{"compound": "VCrMg30O32", "space_group": "#123", "method": "r²SCAN+U", "effective mass of conduction electrons within the a–b plane [mₑ]": 16}
{"compound": "TcO3Cl", "space_group": "#14", "method": "r²SCAN+rVV10", "electron m* at 9° relative to the a axis [mₑ]": 3.0, "electron effective mass along [010] [mₑ]": 7.2, "electron effective mass at 9° from c* [mₑ]": 11}
{"compound": "Na3US4", "space_group": "Cmmm", "method": "DFT (r2SCAN)", "effective electron mass in the c direction [mₑ]": 14, "electron mass parallel to the a-axis [mₑ]": 20, "electron effective mass along [010] [mₑ]": 29}
{"compound": "CdGdRbTe3", "space_group": "#63", "method": "r²SCAN+rVV10", "effective electron mass in the c direction [mₑ]": 23, "electron mass parallel to the a-axis [mₑ]": 35}
{"compound": "CdSiTeO6", "space_group": "#163", "method": "DFT (r2SCAN)", "effective mass of conduction electrons within the a–b plane [mₑ]": 0.32, "effective electron mass in the c direction [mₑ]": 0.45}
{"compound": "AuLaO2", "space_group": "#194", "method": "DFT (r2SCAN)", "effective mass of conduction electrons within the a–b plane [mₑ]": 0.40, "effective electron mass in the c direction [mₑ]": 1.2}
{"compound": "V3Fr3O8", "space_group": "#164", "method": "r²SCAN+U", "effective mass of conduction electrons within the a–b plane [mₑ]": 32}
{"compound": "PuNa2Cs2S4", "space_group": "#12", "method": "r²SCAN+rVV10", "electron effective mass along [010] [mₑ]": 29, "electron effective mass along an axis tilted 12 degrees from [101] [mₑ]": 33}
{"compound": "C10H12F6O6", "space_group": "#14", "method": "r²SCAN+rVV10", "electron effective mass along [010] [mₑ]": 1.9, "me* at 6° from c [mₑ]": 35}
{"compound": "SiSe2", "space_group": "#14", "method": "r²SCAN+rVV10", "electron mass parallel to the a-axis [mₑ]": 0.27, "electron effective mass along [010] [mₑ]": 1.2, "effective electron mass in the c direction [mₑ]": 6.9}
{"compound": "Fe2TlBr6Cl2", "space_group": "#147", "method": "r²SCAN+U+rVV10", "effective mass of conduction electrons within the a–b plane [mₑ]": 0.70, "effective electron mass in the c direction [mₑ]": 0.52}
{"compound": "Ba3Si2As4", "space_group": "#15", "method": "r²SCAN+rVV10", "electron effective mass along [010] [mₑ]": 0.28, "electron m* at 8° relative to the a axis [mₑ]": 0.33, "electron effective mass at 8° from c* [mₑ]": 2.1}
{"compound": "RuBiO4", "space_group": "#15", "method": "DFT (r2SCAN)", "me* at 15° from c [mₑ]": 0.68, "electron effective mass along [010] [mₑ]": 1.2, "electron effective mass at 15° from the normal to the bc plane [mₑ]": 2.3}
{"compound": "C14H15N3OS", "space_group": "P21", "method": "r²SCAN+rVV10", "electron mass parallel to the a-axis [mₑ]": 1.7, "electron effective mass along [010] [mₑ]": 6.8, "electron effective mass perpendicular to the ab plane [mₑ]": 8.7}
{"compound": "PdCo2CsCl8", "space_group": "#148", "method": "r²SCAN+U+rVV10", "effective mass of conduction electrons within the a–b plane [mₑ]": 8.2, "effective electron mass in the c direction [mₑ]": 17}
{"compound": "Rb8O3F2", "space_group": "#12", "method": "r²SCAN+rVV10", "electron effective mass along [010] [mₑ]": 0.43, "electron effective mass along an axis tilted 24 degrees from [10−1] [mₑ]": 0.45, "electron effective mass along an axis tilted 15 degrees from [101] [mₑ]": 0.46}